Simulation summary

Q: What does PBEsol give for Na6O2BrCl (Fm-3m)?
A: The directionally averaged hole effective mass (harmonic mean) is 1.480 m₀ and the highest zone-center phonon frequency of the computed cell is 390.1 1/cm.

Q: What does PBE give for B2 ScRu (Pm-3m)?
A: The DOS near EF (about ±0.4 eV) is 0.837 states/eV per atom.